With LAK, we obtain for CoNi4Si10 (R-3m) a theoretical bandgap energy of 0.00 eV.
With DFT (PBEsol), we obtain for ordered Cd0.5Zn0.5GeO3 (No. 146) an electron effective mass m* of 0.21 m_e.